{"formula": "NaZnGaF6", "sg": "P-31c", "xc": "r2SCAN meta-GGA", "distance to the next valence band [eV]": 0.00}
{"formula": "tetragonal Ca8Sb4H2O", "sg": "I4/mmm", "xc": "r2SCAN meta-GGA", "electron mass (in the ab plane) [m_e]": 0.74, "electron mass (along c) [m_e]": 1.3}
{"formula": "Ag3BiS3", "sg": "R-3", "xc": "r2SCAN meta-GGA", "band centre from the valence band top (filled shells, S 3p) [eV]": -2.81}
{"formula": "Rb3Li2UCl9", "sg": "P-3m1", "xc": "HSE06 hybrid DFT", "sizes of the largest moments within atomic spheres (U) [μB]": 1.87}
{"formula": "monoclinic InSc6P2Se3", "sg": "C2/m", "xc": "r2SCAN meta-GGA", "mean interband ε2 from 800 to 2500 nm": 19}
{"formula": "monoclinic BiYRb2Te4", "sg": "P2/m", "xc": "r²SCAN+rVV10", "mean Bader basin volume (Rb) [Å³]": 29.9, "mean Bader basin volume (Y) [Å³]": 16.8, "mean Bader basin volume (Bi) [Å³]": 26.6, "mean Bader basin volume (Te) [Å³]": 49.4}
{"formula": "scheelite RuRbO4", "xc": "r2SCAN meta-GGA", "mean Bader basin volume (Rb) [Å³]": 25.9, "mean Bader basin volume (Ru) [Å³]": 11.7, "mean Bader basin volume (O) [Å³]": 18.5}
{"formula": "La3Mg2Sb3O14", "sg": "R-3m", "xc": "r2SCAN meta-GGA", "mean Bader basin volume (La) [Å³]": 17.8, "mean Bader basin volume (Mg) [Å³]": 5.3, "mean Bader basin volume (Sb) [Å³]": 9.0, "mean Bader basin volume (O) [Å³]": 14.1}
{"formula": "MgV4Ru5", "sg": "P4/mmm", "xc": "r2SCAN meta-GGA", "mean field temperature [K]": 178, "Curie Weiss temperature [K]": 177}
{"formula": "monoclinic Cs2GeSe3", "sg": "C2/m", "xc": "r²SCAN+rVV10", "hole mass (along b) [m_e]": 1.4, "hole mass (at 17° from the normal to the ab plane) [m_e]": 2.3, "hole mass (at 17° from a) [m_e]": 3.6}
{"formula": "hexagonal Zr11Sc", "sg": "P6/mmm", "xc": "r2SCAN meta-GGA", "field gradient Vzz (Sc) [×10²¹ V/m²]": 1.15, "field gradient's asymmetry (Sc)": 0.00, "quadrupole coupling size (Sc) [MHz]": 6.10, "highest NQR line (Sc) [MHz]": 1.31}
{"formula": "C15H10CsNO5", "sg": "P21", "xc": "r²SCAN+rVV10", "gap slope with pressure [meV/GPa]": -15.1, "computed gap slope with log volume [eV]": 0.25, "computed least direct gap slope with log volume [eV]": 0.25, "hydrostatic bulk modulus [GPa]": 16.3}